| Formula | Space group | Case | Functional | Remark | Formation enthalpy [eV] |
|---|---|---|---|---|---|
| ordered In0.2Al0.8P | Cm | V_{Al}^{0} (site 2 of 4), 30-atom cell, chemical potentials of the pure elements | LDA | doubtful: it includes the strain energy of another functional's geometry | 5.4 |
| intermetallic PtCu3Al6 | P3m1 | Al_{Cu}^{0} (site 2 of 3), 30-atom cell, chemical potentials of the pure elements | PET-OMat-S (machine-learned potential) | - | 1.4 |
| ordered YTa0.5Nb0.5O4 | C2 | V_{O}^{0} (site 1 of 4), 24-atom cell, chemical potentials of the pure elements | MACE-MPA-0 (machine-learned potential) | - | 6.1 |
| Ni2P | P-62m | neutral Ni vacancy (4-fold site), 27-atom cell, Ni-rich | SevenNet-l3i5 (machine-learned potential) | - | 0.7 |
| AlGaAs2 | Cm | neutral As vacancy (site 1 of 4), 36-atom cell, from the pure elements | LDA | - | 3.5 |
| IrPd2NiGe2 (iridium palladium nickel germanide) | P-4m2 | Ge_{Ir}^{0}, 24-atom cell, chemical potentials of the pure elements | MACE-MPA-0 (machine-learned potential) | - | 1.1 |
| LaYTa2O8 (lanthanum yttrium tantalum oxide) | C2 | V_{O}^{0} (site 4 of 4), 24-atom cell, chemical potentials of the pure elements | LDA | - | 7.0 |
| Zr2CN | P4/mmm | V_{Zr}^{0} (next to 2 C and 4 N), 32-atom cell, chemical potentials of the pure elements | PBE | - | 4.9 |
| Bi2Te3 (bismuth telluride) | R-3m | V_{Te}^{0} (3-fold site), tellurium-rich, 35 atoms/cell | r2SCAN+D4 | doubtful: it includes the strain energy of another functional's geometry | 1.7 |
| ordered InTe0.5Se0.5 | P4/mmm | Se_{i}^{0}, 32-atom cell, chemical potentials of the pure elements | PBE | - | 0.6 |
| NaYS2 (sodium yttrium sulfide) | R-3m | Cu_{i}^{0}, 28-atom cell, chemical potentials of the pure elements | r2SCAN | - | 2.3 |
| ordered W0.5Mo0.5Se2 | P-6m2 | V_{Mo}^{0}, -1.6% biaxial (0001) strain, 24-atom supercell, elemental reference states | LAK | doubtful: it includes the strain energy of another functional's geometry | 5.3 |
| YAP (YAlO3) | - | Al_{Y}^{0}, 40-atom cell, chemical potentials of the pure elements | MACE-MPA-0 (machine-learned potential) | - | 3.4 |
| MgZn2Te3 (magnesium zinc telluride) | Pmm2 | Zn_{i}^{0}, 24-atom cell, chemical potentials of the pure elements | PBEsol | doubtful: it includes the strain energy of another functional's geometry | 1.5 |
| intermetallic Ru5CuAl6 | Cmmm | V_{Ru}^{0} (site 2 of 3), 24-atom cell, chemical potentials of the pure elements | SevenNet-l3i5 (machine-learned potential) | - | 1.1 |
| ordered Si0.125Ge0.875 | R3m | V_{Ge}^{0} (site 3 of 3), Si-rich chemical potentials, 32 atoms per supercell, biaxial ε_∥ = +1.6% in (111) | PBEsol | - | 3.0 |
| GeC | P-6m2 | Ge_{i}^{0}, germanium-rich, 36 atoms/cell | PET-OMat-S (machine-learned potential) | - | 6.7 |
| SnSi5 (tin silicide) | I-4m2 | F_{i}^{0}, silicon-rich, 30 atoms/cell | MS2 | doubtful: it includes the strain energy of another functional's geometry | -1.4 |
| intermetallic TiNb2Al9 | C2/m | V_{Nb}^{0}, 36-atom cell, chemical potentials of the pure elements | PBE | - | 2.5 |
| ordered Hf0.5Zr0.5C | P4/mmm | V_{Hf}^{0}, 32-atom cell, chemical potentials of the pure elements | PBEsol | - | 9.5 |
| Ti3IrSi4 (titanium iridium silicide) | Pmc2_1 | V_{Ti}^{0} (site 3 of 3), 32-atom cell, chemical potentials of the pure elements | SevenNet-l3i5 (machine-learned potential) | - | 2.3 |
| YSc2N3 | P-3m1 | neutral Sc vacancy (site 2 of 3), 36-atom cell, from the pure elements | PET-OMat-S (machine-learned potential) | - | 9.2 |
| Pb3ZrTi2O9 (lead zirconium titanium oxide) | Cmm2 | Zr_{Ti}^{0}, 30-atom cell, chemical potentials of the pure elements | PBEsol | - | -0.5 |
| Ti3TaSi8 (titanium tantalum silicide) | Cm | V_{Si}^{0} (site 1 of 6), 24-atom cell, chemical potentials of the pure elements | PBEsol | - | 0.6 |